How well do first-principles methods describe K2MgCl4 (I4/mmm)?

Lattice constant a. Calculations give 4.924 Å with r²SCAN and 4.917 Å with PBEsol. Experiment gives 4.94 Å (K2NiF4 type).

Lattice constant c. Calculations give 15.6 Å with r²SCAN and 15.46 Å with PBEsol. Experiment gives 15.58 Å (K2NiF4 type).